Computed values

r2SCAN with HSE06 band edges predicts that VN deposited on BAs(110) (remark: this method failed a lab check: a barrier's change between two contacts on one III–V crystal; this method failed a lab check: a barrier's change between two nitrides or other such compounds on Si or Ge) has an electron injection barrier of 1.55 eV and a hole injection barrier of 0.210 eV.
r2SCAN+rVV10 with HSE06 band edges gives P21/m PbTi3O7(100) contacted by I4/m Nb5Te4(100) (remark: this method failed a lab check: a barrier's change between two metals on one substrate) an electron injection barrier of 0.788 eV and a hole injection barrier of 2.50 eV.
r2SCAN+rVV10 with HSE06 band edges predicts that Cmcm CrB(111) on Pnma BaCu2S2(100), fit 2 (remark: this method failed a lab check: a barrier's change between two metals on one substrate) has an electron injection barrier of 1.23 eV and a hole injection barrier of 0.800 eV.
r2SCAN+rVV10 with HSE06 band edges predicts that Ccce AuSn4(010) on F-43m ThNiSn(100) (remark: this method failed a lab check: a barrier's change between two metals on one substrate) has an electron injection barrier of -0.177 eV and a hole injection barrier of 0.409 eV.
r2SCAN with HSE06 band edges predicts that CrSi deposited on InP(100) (remark: this method failed a lab check: a barrier's change between two contacts on one III–V crystal; this method failed a lab check: a barrier's change between two nitrides or other such compounds on Si or Ge) has an electron injection barrier of 0.309 eV and a hole injection barrier of 1.03 eV.
r2SCAN+rVV10 with HSE06 band edges predicts that F-43m ScPtSb(110) contacted by Fm-3m VN(100), fit 2 (remark: this method failed a lab check: a barrier's change between two metals on one substrate) has an electron injection barrier of 0.908 eV and a hole injection barrier of -0.131 eV.
r2SCAN with HSE06 band edges gives NiGe deposited on Ga2AsSb(001) (remark: this method failed a lab check: a barrier's change between two contacts on one III–V crystal; this method failed a lab check: a barrier's change between two nitrides or other such compounds on Si or Ge) an electron injection barrier of 0.142 eV and a hole injection barrier of 0.270 eV.
r2SCAN+rVV10 with HSE06 band edges gives P4/nmm LaCuOS(102) contacted by Cmcm NiB(110) (remark: this method failed a lab check: a barrier's change between two metals on one substrate) an electron injection barrier of 2.23 eV and a hole injection barrier of 0.623 eV.